Calculations on Li3Ag4Cd6In7S20 (I-4) with r²SCAN+rVV10 yield an energy above the convex hull of competing phases of 27 meV atom⁻¹.
Calculations on monoclinic Pb7TcS24 (#8) with r²SCAN+rVV10 (remark: the magnetic order is undecided) yield a highest magnetic moment on any atom of 1.85 μB, a saturation magnetic polarisation Js of 0.04 T and an energy advantage of parallel spin alignment over the best alternative arrangement of -4 meV per magnetic atom.
Calculations on coesite (SiO2) (#15) with r2SCAN yield a K0 of 105 GPa. As measured, SiO2 (C2/c) has a bulk modulus of 96 GPa (coesite, single crystal, isothermal, static compression).
With r2SCAN, we obtain for hexagonal YZrAs2 (#194) an elongation of the Wulff shape of 1.11, a degree of flatness of the equilibrium particle shape of 1, a largest {hkl} Wulff area fraction of 46 %, a weighted surface energy of the Wulff shape of 1.21 J m⁻², a ΔEf (5 nm particle) of -1.324 eV atom⁻¹ and an equilibrium crystal shape (ECS) sphericity Ψ of 0.95.